According to linear response in LDA, Rh₃Te₈ in R-3 has a highest Stoner factor of 0.33.
At the linear response in LDA level, Sc4ZrO in C2/c shows a highest Stoner factor of 0.63.
According to linear response in LDA, Hf₂CS MAX phase has a highest Stoner factor of 0.30.
According to linear response in LDA, Ir₆Mg₂B in Fm-3m has a highest Stoner factor of 0.37.